Computed values

crystal, space group, system, functional, average nearest-neighbor distance [angstrom], height difference between the highest and lowest nuclei in the film [angstrom], minimum nearest-neighbour distance [angstrom]
Li2SnN2 (10-11) surface, P-3m1, 10.1 Å film, PBE, 2.107, 9.421, 2.037